DFT results

ordered Hf₀.₅Ti₀.₅NbN₂ (No. 10), +1.5% biaxial strain in the (001) plane by PET-MAD-S 1.6 (machine-learned potential) => energy difference ΔE with respect to the unstrained lattice 4.505 meV atom⁻¹, half-trace of the in-plane stress tensor (compression negative) 4.474 GPa